DFT results

1. V_O with 2 added H near the a-La2O3/a-SiO2 interface, depth in a-SiO2 = 1.6 Å, relative to interface 1: DFT (r2SCAN) (remark: one site in one model; a metastable level in HSE06; the passivant doesn't stay bonded at the defect; its depth differs with its charge; the same calculation in HSE06 missed its lab check) (+2/+1) charge transition level above the a-La2O3 VBM 3.68 eV